DFT results

Compound & Case & Theory & Sb IS vs. InSb [mm/s] & Sb quadrupole coupling constant [mm/s] \\
\hline
NaCl-type erbium monoantimonide & Sb-121 Mossbauer data & r²SCAN+rVV10 & 1.54 & 0.00 \\